When the (021) surface of VFe14Al (Cmmm) is calculated with r2SCAN meta-GGA, the surface energy σ is 2.54 J/m².
We ran r2SCAN+rVV10 on the (101) surface of Ge2MgO7Sr2 melilite and found that its E_vac − E_VBM is 5.68 eV.
When N5Sc4Zr (I4/m) (spin-orbit: if heavy) is calculated with r2SCAN meta-GGA, the logarithmic average phonon frequency ω_log in r2SCAN, including any spin-orbit correction is 48.3 meV and the r2SCAN λ⟨ω²⟩ with spin-orbit correction where applied is 728 meV².
When Cd2P3SbSn2 (C2) is calculated with r2SCAN+rVV10, the total magnetic moment per atom is 0.00 μB/atom.
When BiInO2 (P63/mmc) is calculated with HSE06 hybrid DFT (remark: without scattering by electrons; metallic, and in good metals electrons carry most of the heat; the lattice part leaves out scattering by electrons, so may be too high), the κph(300 K) along a from HSE06 Boltzmann transport calculations is 6.76 W m⁻¹ K⁻¹, the lattice thermal conductivity κb at 300 K from HSE06 BTE calculations is 6.76 W m⁻¹ K⁻¹, the phonon thermal conductivity along c at 300 K from Boltzmann transport calculations with the HSE06 hybrid functional is 5.86 W m⁻¹ K⁻¹, the isotopically pure mean κL at 300 K (HSE06, BTE) is 6.47 W m⁻¹ K⁻¹ and the lattice thermal conductivity (LTC) along the highest-LTC direction, HSE06-BTE, 300 K is 6.76 W m⁻¹ K⁻¹.
We ran ensemble Monte Carlo (on r2SCAN's valleys corrected by HSE06) on Cu2In2S5Zn (Cm) and found that its transient electron drift velocity averaged over the initial 50 nm at 100 kV/cm is 3.00 10⁷ cm/s and its electron drift velocity at 100 kV/cm is 0.96 10⁷ cm/s.
When Fe4Ni5 (P4/mmm) is calculated with r2SCAN meta-GGA, the atomic volume is 11.1 Å^3/atom.
We ran r2SCAN meta-GGA on Hf4N3 (C2/m) and found that its net transport spin polarization along the majority-spin direction is 0.00 %, its ωp,min over all directions is 3.43 eV, its highest Drude plasma frequency along any direction is 4.45 eV, its resistivity scaling figure of merit ρ0 × λ is 15.3 10⁻¹⁶ Ω m², its minimum ρλ over the transport axes is 12.9 10⁻¹⁶ Ω m² and its worst-axis ρλ product is 20.8 10⁻¹⁶ Ω m².